{"compound": "InGaZnO₄ in the amorphous state", "system": "Zn atom (bonded to 6 O; 2.59 Å from the defect) at interstitial H (charge +1; as a hydroxyl; nearest metals Ga at 2.6 Å, In at 2.6 Å, Zn at 2.6 Å, Zn at 2.9 Å and Ga at 3.2 Å)", "method": "r2SCAN", "remark": "such values missed their lab check; a learned potential made the glass; includes a lasting rearrangement of the glass", "⁶⁷Zn NMR quadrupolar coupling parameter C_Q [MHz]": -14.3, "quadrupolar asymmetry": 0.40}
{"compound": "reaction star-C4* → CCC* + C* on Al/Rh-terminated RhAl(110)", "system": "star-C4: three bare carbon atoms around a fourth", "method": "harmonic transition-state theory on RPBE//rev-vdW-DF2", "base-10 logarithm of the forward reaction rate constant in s⁻¹ at 200 °C": 4.7, "base-10 logarithm of the forward reaction rate constant in s⁻¹ at 300 °C": 6.3, "base-10 logarithm of the forward reaction rate constant in s⁻¹ at 400 °C": 7.3, "log10 of the reverse rate constant in s⁻¹ at 300 °C, per site at unit coverages": 3.0}
{"compound": "a free-standing (001) film of 6 cation layers cut from polar orthorhombic (Pca21) ZrO2", "system": "polar axis c, at -1.5% biaxial strain, with 1 × (OH⁻ added on the positive face and H⁺ added on the negative face) per 26 Å² cell", "method": "PBEsol on r2SCAN+rVV10 geometries", "remark": "not checked against measurements; sensitive to the arrangement of H", "vacuum level step across the film (positive-polarization side minus negative-polarization side) [eV]": -0.44}
{"compound": "H-covered GaN(0001)", "system": "neutral Mg atom on Ga's site, H on three top atoms in four, 1.05 nm² cell", "method": "r2SCAN+rVV10", "remark": "includes a rearrangement of the surface; the polar slab has an unscreened field", "mean length of the Mg atom's bonds to the host (in the top atomic layer (a covered site)) [Å]": 2.00}
{"compound": "aqueous equilibrium [CeF4(H2O)4]⁻ + F⁻ ⇌ [CeF5(H2O)]²⁻ + 3 H2O", "method": "ωB97M-V/SMD//B3LYP-D4 with 12 explicit outer waters", "remark": "this method missed its lab check; the method's mean absolute error on like measurements is 1.8 log units", "log10 of the stability constant at 25 °C": -2.8, "standard Gibbs free energy of reaction at 25 °C [kJ mol⁻¹]": 15.9}
{"compound": "amorphous InZnO_x (In/Zn = 1/3)", "system": "Zn atom (bonded to 4 O; 3.68 Å from the defect) at an O vacancy holding one H (charge +1; as H on metal; the missing O was bonded to 1 In and 3 Zn; nearest metals Zn at 1.7 Å, In at 2.1 Å, Zn at 2.2 Å, Zn at 2.5 Å and Zn at 3.1 Å)", "method": "HSE06 on r2SCAN geometries", "remark": "such values missed their lab check; a learned potential made the glass", "⁶⁷Zn NMR quadrupolar coupling parameter C_Q [MHz]": -14.8}
{"compound": "substitutional Br at the Sc site 4.9 Å below the Al/Sc-terminated Al₃Sc(111) surface", "system": "off-site relaxation of Br", "method": "BEEF-vdW on rescaled rev-vdW-DF2 geometries", "remark": "the same calculation in rev-vdW-DF2 missed its lab check on pure metals", "formation energy of substitutional Br on the Sc site relative to HBr(g) − 1/2 H₂(g) and Sc(s) [eV]": 4.83}
{"compound": "W(CO)₂⁻ formation from gaseous W(CO)₂(PH₃) by electron-induced dipolar dissociation with loss of PH₃⁺", "method": "r2SCAN-D4//ωB97X-D3(BJ)", "remark": "not checked against measurements", "thermochemical reaction threshold ΔE(0 K) [eV]": 10.05}